DFT results

As4 Mg3 P2 Sr3 in P-62m, no. 189
functional: r²SCAN
remark: doubtful
electronic density of states near the Fermi level (within about 0.4 eV): 0.153 states/eV per atom